Simulation summary

SiGeO4 in P1, at 4 GPa by DFT-PBEsol => calculated smallest direct gap 4.385 eV
GeMn2 in P63/mmc, -1% biaxial strain in the (0001) plane by DFT-PBEsol => N(E) within ~0.2 eV of EF 0.943 states/eV per atom, near-EF spin polarization -22.40 %, largest atomic spin magnetic moment 2.071 Bohr magnetons, strain-induced change in total energy 3.554 meV/atom, ⟨σ∥⟩ (tension positive) -4.842 GPa
GeS2Se6Sn3 in P3m1, +1.2% uniaxial strain along [1-100] by SevenNet-0+D3(BJ) (machine-learned potential) => mean atomic volume 24.1 Å^3/atom
Ge2SSnTe2 in P3m1 by DFT-r2SCAN => E_f -0.15 eV atom⁻¹
MgP2Rb4 in R-3m, on the lattice of Rb4CdP2 by SevenNet-0 (machine-learned potential) (remark: without LO-TO splitting) => top zone-centre optical mode 426 1/cm
Al2GaP3 in P3m1, -2.4% biaxial strain in the (0001) plane by PET-MAD-S 1.6+D3(BJ) (machine-learned potential) => strain-induced change in total energy 14.25 meV/atom, ⟨σ∥⟩ (tension positive) -4.908 GPa
Cu2GeHgS2Te2 in Fmm2 by LAK (remark: doubtful: so small a gap may close between the k-points) => calculated energy gap 0.03 eV
AgBr4Cu2 in I-4 by PET-OMat-S (machine-learned potential) => lowest zone-center optical phonon frequency (negative if imaginary) 35.38 1/cm